Computed values

Calculations on an O vacancy holding one H (charge 0; with one electron trapped on metals) in amorphous InGaZnO4 with LAK on r2SCAN geometries (remark: not checked against measurements; a learned potential made the glass; such forms are almost never the stable ones; most sites may ionize in a larger cell; some sites aren't minima in HSE06; some sites ionize in HSE06; some sites have a separate and much higher structure than the next lower charge's) yield a standard deviation of the whole ESR pattern from In, Ga and H hyperfine splittings (mean over 34 sites) of 324.6 mT, a standard deviation of the whole ESR pattern from In, Ga and H hyperfine splittings (lowest of 34 sites) of 8.9 mT, a standard deviation of the whole ESR pattern from In, Ga and H hyperfine splittings (highest of 34 sites) of 824.8 mT and a scatter (1σ) of the standard deviation of the whole ESR pattern from In, Ga and H hyperfine splittings (over 34 sites) of 244.8 mT.